Calculated properties

r2SCAN run on monoclinic Ir6MnTi5 (space group P2/m) (remark: not the ground state; without LO-TO splitting) finished: highest zone-center phonon = 374 cm-1
PET-OMAD-S (machine-learned potential) run on tetragonal AuPt5V4 (space group P4/mmm) (remark: without LO-TO splitting) finished: highest zone-center phonon = 314 cm-1
r2SCAN run on Ni2In2Bi (space group P3m1) (remark: without LO-TO splitting) finished: highest zone-center phonon = 202 cm-1
EAM (force field) run on trigonal Al6Cu2AgNi (space group P3m1) (remark: without LO-TO splitting) finished: highest zone-center phonon = 304 cm-1
PET-OMat-S (machine-learned potential) run on orthorhombic NbTaV2O8 (space group Immm) (remark: without LO-TO splitting) finished: highest zone-center phonon = 763 cm-1
PET-OMat-S (machine-learned potential) run on tetragonal GaCu2AsSe4 (space group I-42m) (remark: without LO-TO splitting) finished: highest zone-center phonon = 215 cm-1
PBEsol run on trigonal RhLiRb2H6 (space group P-3m1) (remark: without LO-TO splitting) finished: highest zone-center phonon = 1849 cm-1
PET-OMat-S (machine-learned potential) run on tetragonal AgNiZr4 (space group P4/mcc) (remark: without LO-TO splitting) finished: highest zone-center phonon = 243 cm-1